Compound, System, Theory, Bader charge on the reacting Ti atom in the transition state [e], Bader charge on the reacting O atom in the transition state [e], Bader charge on the reacting Mo atom in the transition state [e], Bader charge on the reacting Cl atom in the transition state [e]
clean TiN(100), "reaction [C3H7O]* + MoO2Cl2 → Cl* + [C3H7O]MoO2Cl at a full inhibitor layer of isopropanol (bound by iPrOH → C3H7O* + ½ H2; 5.0 per nm²), less one molecule per cell,, lateral cell area: 1.78 nm²", r²SCAN+rVV10, 1.88, -1.18, 2.30, -0.64